Si DB backed by three O atoms near the Si(001)/SiO2 interface, 3.1 Å into the amorphous SiO2 from interface 1, total charge 0, reaction: Si• + HF → Si-F + H by HISS + transition-state theory with a kT/h prefactor (remark: one path at one site in one model; not checked against measurements) => log10 of the forward rate constant (s⁻¹) from the ZPE-corrected barrier at 125 °C 2.0, log10 of the forward rate constant (s⁻¹) from the ZPE-corrected barrier at 400 °C 6.7
near-interface trivalent silicon (two Si back bonds, one O back bond), HfSiO4 on Si(001), 0.6 Å into the Si from interface 2, the lower (001) face of Si against HfSiO4, total charge 0, reaction: Si-H → bare Si + H on a nearby anion by r2SCAN + transition-state theory with a kT/h prefactor (remark: one path at one site in one model; the same calculation in HSE06 missed its lab check) => log10 of the forward rate constant (s⁻¹) from the ZPE-corrected barrier at 125 °C -18.7, log10 of the forward rate constant (s⁻¹) from the ZPE-corrected barrier at 400 °C -5.5, base-10 logarithm of the reverse rate constant (s⁻¹) including zero-point energy at 125 °C 6.5, base-10 logarithm of the reverse rate constant (s⁻¹) including zero-point energy at 400 °C 9.4
threefold-coordinated As with a dangling bond (bonded to one Al, one Ga and one In) near the interface of Al2O3 on As-terminated (001) In0.5Ga0.5As, 1.0 Å into the In0.5Ga0.5As from interface 2, the lower As-terminated (001) face of In0.5Ga0.5As against Al2O3, total charge 0, reaction: As-H + NH3 → As-NH2 + H2 by HISS + transition-state theory with a kT/h prefactor (remark: one path at one site in one model; an end point may not be fully relaxed; more than one step, with one saddle converged; not checked against measurements) => log10 of the forward rate constant (s⁻¹) from the ZPE-corrected barrier at 125 °C -16.3, log10 of the forward rate constant (s⁻¹) from the ZPE-corrected barrier at 400 °C -4.1